Calculated properties

Formula; Space group; Functional; Result
Al3O6P2Sc3; C2/m; DFT-r2SCAN; mean distance from P to its 4 nearest neighbours 2.518 Å
AsGaIn2PSb; P1; DFT-r2SCAN; mean distance from P to its 4 nearest neighbours 2.523 Å
O8P2SrZr; C2/m; DFT-r2SCAN; mean distance from P to its 4 nearest neighbours 1.538 Å
Zn4AsPN6; Cm; DFT-r2SCAN; "mean distance from P to its 4 nearest neighbours 1.666 Å; mean distance from As to its 4 nearest neighbours 1.804 Å"
Zn3Sn3Sb4P2; Cm; DFT-r2SCAN; "mean distance from P to its 4 nearest neighbours 2.502 Å; mean distance from Sb to its 4 nearest neighbours 2.745 Å"